First-principles data

formula; symmetry; case; theory; remark; result
low-density amorphous structure of InGaZnO4 at 5.24 grams per cubic centimetre; -; "O atom (neighbours Ga at 1.87 Å (which has 4 O), Ga at 1.87 Å (4 O), In at 2.20 Å (3 O); 3.92 Å from the defect) at an O vacancy holding one H (charge 0; as H on metal; the missing O was bonded to 1 In and 2 Zn; nearest metals Zn at 1.6 Å, Zn at 2.0 Å, In at 2.1 Å, Zn at 3.8 Å and In at 4.0 Å)"; HSE06 on r2SCAN geometries; "a learned potential made the glass; it may ionize in a larger cell; this form is never the stable one in HSE06"; "local s spin magnetization inside the PAW sphere 0.013 electrons; p-electron spin moment of the atom within its PAW sphere 0.040 electrons"
clean TiN(100); -; O atom (bonded to W, and to Ti of the surface) of intact adsorbed WOCl4, coverage 0.86 × 10¹⁴ cm⁻²; PBEsol ΔSCF on r2SCAN+rVV10 geometries; its lab check passed, but had no case like this; O 1s core-level binding energy relative to E_F (calibrated against one experimental peak) 530.33 eV
4H-SiC (P63mc) doped with 7.6×10²⁰ cm⁻³ S (1.56% of the Si sublattice); -; neutral periodic dopants at a hexagonal site (4 C neighbours), undoped r2SCAN lattice, m site symmetry, no spin-orbit; LAK on r2SCAN geometries; "not checked against measurements; another form is close in energy, and other methods may prefer it"; "zone-folding-corrected conduction-band group velocity relative to the undoped band's, at the Fermi level that one electron per dopant would give 1.03; spectral weight of the unfolded conduction band at the level corresponding to one electron per dopant 78 %; S character of the CB (at E_F for 1 e⁻ per dopant) 2.5 %; fraction of the conduction band on the replaced host atom prior to doping, at the filling level for one electron per dopant 1.2 %"
AlN; -; zirconium-nitrogen pair (Zr(Al)–N(i)), charge +1, C1 but nearly Cs symmetry, local vibrational mode: the only one, mainly a stretch of N-N; PBEsol at r2SCAN's lattice; the structure changed as it relaxed; mode frequency (harmonic) 1275 1/cm
Pca2₁ HfO2 with Ca on 6.25% and Ta on 12.5% of the cation sites; -; zero pressure, one Hf26Ta4Ca2O64 SQS; r2SCAN+rVV10; the atoms moved further after the cell was relaxed, which leaves some stress; "density ρ 10.112 g/cm3; effective IR-active phonon frequency 299 1/cm"
theta-Al2O3; C2/m; Hf on Al's site next to interstitial H, charge -1, spin 1/2, on the Al site with 6 O at a mean 1.93 Å, about Cs symmetry, nucleus: O with 3 Al at 1.86 to 1.94 Å and 1 Hf at 2.10 Å, 2.1 Å from the atom with the most spin; DD-PBE0 on HSE06 geometries; -; "a_iso(¹⁷O) -54.3 MHz; anisotropic ¹⁷O hyperfine coupling constant b (A∥ = a + 2b) -11.7 MHz; eQV_zz/h at the ¹⁷O nucleus 1.71 MHz; site spin magnetisation (Voronoi-cell integration) 0.092 electrons"
clean GaN(10-10); -; "C atom (bonded to 3 H and Al; one of 2 alike) of intact adsorbed AlMe2(OiPr), coverage 1.01 × 10¹⁴ cm⁻²"; PBEsol ΔSCF on r2SCAN+rVV10 geometries; "not checked against measurements; at best metastable, as a reacted form is lower"; C 1s binding energy shift relative to C bonded to 3 H and Al in gas-phase AlMe2(OiPr) -1.82 eV
W2C; P-31m, #162; interstitial chromium diffusion; r²SCAN; not checked against measurements; "barrier to migration parallel to the (001) plane 1.15 eV; 3D migration barrier 1.70 eV; solution energy at the highest saddle point, relative to bulk Cr 5.48 eV"
amorphous In-Ga-Zn-O (In:Ga:Zn = 1:4:1); -; "O atom (neighbours Ga at 1.86 Å (which has 5 O), Ga at 2.05 Å (5 O), In at 2.13 Å (5 O); 1.92 Å from the defect) at an O vacancy (charge +2; the missing O was bonded to 3 Ga; nearest metals Ga at 1.8 Å, Ga at 2.1 Å, Ga at 2.3 Å, In at 2.8 Å and Ga at 3.3 Å), smeared by 1 eV, energy axis anchored to the peak position measured for ZnO"; r2SCAN with a full core hole; "such values missed their lab check; a learned potential made the glass; includes a lasting rearrangement of the glass"; "oxygen K-edge XAS onset (0.25 Mb cross-section threshold) 531.82 eV; O K-edge absorption centroid position in the 528–548 eV window 538.55 eV; photon energy of the 1st of 3 absorption maxima at the oxygen K edge 534.6 eV; O K-edge absorption peak energy (2nd of 3 peaks) 539.1 eV; position of the 3rd of 3 oxygen K-edge X-ray absorption peaks 547.4 eV"
amorphous In-Ga-Zn oxide (In:Ga:Zn = 2:1:3); -; "O atom (bonded to 2 Ga and 1 Zn; 3.94 Å from the defect) at an O vacancy holding one H (charge -1; as H on metal; the missing O was bonded to 1 Ga and 3 Zn; nearest metals Ga at 1.8 Å, Zn at 1.9 Å, Zn at 2.5 Å, Zn at 2.9 Å and Zn at 3.3 Å)"; LAK on r2SCAN geometries; "such values missed their lab check; a learned potential made the glass; it may ionize in a larger cell; metals trap two of the electrons, and in HSE06 such forms are almost never as stable as charge +1"; ¹⁷O C_Q 4.35 MHz
fluorinated (-111) facet of m-HfO2 (θ_F = 18.3 nm⁻²); -; O atom (bonded to C, and to Hf of the surface) of intact adsorbed acetone, coverage 0.76 × 10¹⁴ cm⁻²; PBEsol ΔSCF on r2SCAN+rVV10 geometries; "its lab check passed, but had no case like this; the surface is metastable, as it has a lower form; a bond of the surface opens"; "E_B(O 1s) (adsorbate-free surface E_vac = 0, calibrated to one experimental line) 539.40 eV; ΔBE(O 1s) vs. the substrate peak 1.57 eV"
amorphous In-Ga-Zn-O (In:Ga:Zn = 3:1:1); -; "O atom (bonded to 2 In and 2 Ga; 2.77 Å from the defect) at an O vacancy holding two H (charge +2; as one H on metal and a hydroxyl; the missing O was bonded to 1 In and 2 Ga; nearest metals Ga at 1.9 Å, Ga at 2.2 Å, In at 2.8 Å, In at 3.4 Å and In at 3.5 Å)"; LAK on r2SCAN geometries; "such values missed their lab check; a learned potential made the glass"; ¹⁷O C_Q 2.66 MHz
m-ZrO2; -; palladium-on-zirconium substitution, charge -1, spin 1/2, about C1 symmetry, nucleus: Zr with 7 O at 2.00 to 2.32 Å, 3.94 Å from the atom with the most spin; r2SCAN on HSE06 geometries; not checked against measurements; ⁹¹Zr nuclear quadrupole coupling constant (NQCC) -31.1 MHz
Pca2₁ HfO2 with Ca on 3.12% and Mo on 3.12% of the cation sites; -; zero pressure, single Hf30CaMoO64 SQS realization, uniform (no nucleation or domain walls) switching through the tetragonal phase; r2SCAN+rVV10; not checked against measurements; "activation barrier for ferroelectric switching 61.1 meV per formula unit; energy difference between the reversed and initial states at fixed dopant positions -4.0 meV per formula unit; c-axis spontaneous polarization, half the polarization change on switching 53.4 μC/cm2"
Si2H6* → 2 SiH3* on Cl-precovered, Si-terminated NiSi2(111) (9.5 Cl nm⁻²); -; 1.15 nm² of surface per periodic cell; RPBE//rev-vdW-DF2; "the surface itself rearranges; the layer rearranges into a higher form than its reference, and a lower one may exist; no saddle, and the path may rise further; the reactant is unbound in this method, so this means little"; ΔE_max of the proposed path vs. adsorbed reactant 4.17 eV
one Ca atom on free-standing single-layer h-BN with a tetravacancy (one N and its three neighbours) having 6 H-terminated rim atoms, one H each; -; -; rev-vdW-DF2 on r2SCAN+rVV10 geometries; not checked against measurements; out-of-plane migration barrier through the layer from the landing site 1.21 eV
reaction AlH(CH3)2* → AlH(CH3)* + CH3* on Al/Cu-terminated η2-CuAl(001) (axes b < c < a); -; -; harmonic transition-state theory on rev-vdW-DF2; "this method missed its lab check on barriers; no saddle was found on the path"; "log₁₀ of the forward rate constant k_f (s⁻¹) at 200 °C 12.0; log₁₀ of the forward rate constant k_f (s⁻¹) at 300 °C 12.5; log₁₀ of the forward rate constant k_f (s⁻¹) at 400 °C 12.8; log10(k_rev/s⁻¹) at 300 °C, per site at unit coverages 8.8; base-10 logarithm of the reactive sticking coefficient at 300 °C 0.0"
amorphous indium gallium oxide with an atomic In:Ga ratio of 1:5; -; "Ga atom (bonded to 5 O; 3.98 Å from the defect) at an O vacancy (charge +2; the missing O was bonded to 1 In and 2 Ga; nearest metals Ga at 2.2 Å, Ga at 2.4 Å, Ga at 2.8 Å, Ga at 2.8 Å and In at 2.9 Å)"; LAK on r2SCAN geometries; "such values missed their lab check; a learned potential made the glass"; ⁷¹Ga C_Q -19.5 MHz
homogeneous gas reaction in which CuI oxidatively adds CH3OH to afford CuH(CH3O)I; -; -; transition-state theory with Eckart tunneling on ωB97M-V//ωB97X-D3(BJ); "this method missed its lab check on rates; needs a change of spin, so may be far slower; may be far slower at low pressure; a path in another spin may be far faster"; "log_10(reactive collisions/total collisions) at 100 °C for the triplet path in the high-P limit -43.4; log_10(reactive collisions/total collisions) at 200 °C for the triplet path in the high-P limit -35.0; log_10(reactive collisions/total collisions) at 300 °C for the triplet path in the high-P limit -29.5; log_10(reactive collisions/total collisions) at 400 °C for the triplet path in the high-P limit -25.5"
hydroxylated (111) surface of bixbyite-type In2O3 with a bridging OH coverage of 3.4 nm⁻²; -; "O atom (in C2H6InO3; bonded to H and O; donating an H bond to O) of the adsorbed product of the step O-InMe2* + O3 → O-InMe(CH2-OOOH)* (earlier: InMe3 binds at O-H and loses Me as CH4), coverage 0.56 × 10¹⁴ cm⁻²"; HSE06 ΔSCF on r2SCAN+rVV10 geometries; "not checked against measurements; the product may have lower forms; less sure, as electrons probably drifted into a level that the hole pulls down"; O 1s core-level shift with respect to O bound to another O in gaseous O3 -3.88 eV
clean GaSb(110) with adsorbed NH2; -; molecular adsorption, coverage 0.63 nm⁻²; rev-vdW-DF2//r2SCAN+rVV10; the same calculation in r2SCAN+rVV10 missed its lab check; E_ad (negative values indicate attraction to the surface) -2.11 eV
H-terminated Si(100)-(2×1) (one H per dimer atom); -; "band of the Ir-Si stretch of Si bonded to Ir and three Si (mixed with the motion of the slab's own bonds; one mode per cell) at the reacting site after the step Si-H* + Ir(acac)3 → Si-Ir(acac)2* + Hacac, cell covering 1.2 square nanometres"; rev-vdW-DF2; "not checked against measurements; the product may have lower forms; less sure, as it couples to atoms that were held"; I_IR per cell (E ⊥ surface) 20 km/mol
gaseous GaC8ClH19N in the saturated vapor over solid Ga2(NEt2)2(tBu)2Cl2; -; molecular crystal, space group P-1, Z = 1 in the primitive cell; PBE0-D4//rev-vdW-DF2; "the same calculation in rev-vdW-DF2 missed its lab check on differences between like compounds; melting and decomposition are ignored; this method overstates metal-organics' vapor pressures, on average over tenfold; a very soft mode may overstate the entropy and pressure"; equilibrium mole fraction at the temperature corresponding to a vapor pressure of 1 mmHg 1.8e-05
HfZrO4; Pc; vacancy of Hf, net spin 0 μB at charge -2 and 1 μB at charge -3, in a metastable form at charge -3; HISS; "one charge is never the lowest (negative U); this method missed its lab check"; "ε(2−/3−) − E_v 2.65 eV; E_c − ε(2−/3−) 3.84 eV"
added Mo atom in a-Y2Si2O7; -; charge state q = +1, electron chemical potential at midgap, average over the cells' most stable sites; PBEsol on r2SCAN geometries; "not checked against measurements; a learned potential made the glass"; "dissolution energy relative to bulk Mo 3.39 eV; solution energy referenced to the isolated Mo atom -3.73 eV"
monoclinic HfO2(010) sandwiched between TiN(001) electrodes; -; "Ti atom (bonded to 1 C at 1.95 Å and 5 N at 2.08 to 2.21 Å; bonded to the added C; in the electrode's outer plane) at interstitial C (2.1 Å into the monoclinic HfO2(010) from the electrode's outer plane) in a stack"; LAK ΔSCF on r2SCAN geometries; "atoms' shifts narrowly missed their lab check; one small model of the interface; the stack has a lower, rebuilt form; includes a wider rearrangement of the stack; atoms move off their sites"; "Ti 2p3/2 BE (vs. E_F, calibrated to one measured line) 455.29 eV; Ti 2p binding energy shift with respect to the average peak position within the electrode without the defect 0.32 eV"
amorphous indium gallium oxide with an atomic In:Ga ratio of 3:1; -; "O atom (bonded to 3 In; 2.67 Å from the defect) at an O vacancy with one H 2.6 Å away (charge -1; as H on metal; the missing O was bonded to 3 In; the metals nearest to the vacant site are In at 1.6 Å, In at 2.2 Å, In at 2.5 Å, In at 2.8 Å and Ga at 3.0 Å)"; HSE06 on r2SCAN geometries; "such values missed their lab check; a learned potential made the glass; it may ionize in a larger cell; metals trap two of the electrons, and in HSE06 such forms are almost never as stable as charge +1"; ¹⁷O C_Q 5.18 MHz
W(110) (clean surface); -; "C atom (bonded to H, 2 C and Zr, and to W of the surface; one of 2 alike) of intact adsorbed ZrCp(NMe2)3, coverage 0.88 × 10¹⁴ cm⁻²"; r2SCAN+rVV10; partly dissociated, with a bond stretched by over 18%; "d_C-H 1.10 Å; minimum C–C bond length 1.52 Å; largest bond length d(C–C) 1.55 Å; d_C-Zr 2.55 Å; length of the C-W bond to the substrate 2.29 Å; height h above the top non-H atom of the adsorbate-free slab 2.2 Å"
the gas-phase ion-pair formation e⁻ + PMe2(tBu) → PMe(tBu)⁺ + CH3⁻ + e⁻; -; -; PBE0-D3(BJ)//ωB97X-D3(BJ); not checked against measurements; thermochemical threshold at 0 K 10.34 eV
gas-phase dissociative electron attachment e⁻ + As(NH2)(NHtBu)2 → As(NHtBu)2 + NH2⁻; -; -; r2SCAN-D4//ωB97X-D3(BJ); not checked against measurements; thermochemical threshold at 0 K 2.20 eV
reaction Hf(cyclo[C(CH2)CHCHCHCH])(CH3O)(MeCp)(CH3)* → Hf(CH3O)(MeCp)(CH3)* + cyclo[C(CH2)CHCHCHCH]* on Hf/N-terminated HfN(100); -; -; harmonic transition-state theory on r2SCAN+rVV10//rev-vdW-DF2; "the same calculation in rev-vdW-DF2 missed its lab check on barriers; the saddle has no imaginary mode on a rigid slab"; log10(k_rev/s⁻¹) at 300 °C, per site at unit coverages 6.2
dissociation of adsorbed SiH4 into adsorbed SiH3 and H on O-covered, Si-terminated tetragonal WSi2(112) (14.5 O nm⁻²); -; 1.24 nm² of surface per periodic cell; r2SCAN+rVV10//rev-vdW-DF2; "the same calculation in rev-vdW-DF2 missed its lab check on clean surfaces' barriers; the layer has a lower arrangement that the search missed; the barrier may be too high, as the path starts above the reactants' lowest state; the surface itself rearranges; the layer rearranges into a higher form than its reference, and a lower one may exist; may include a further rebuilding of the surface; it binds differently on the clean surface"; transition-state energy relative to that on the clean surface, both referenced to the gas phase 1.73 eV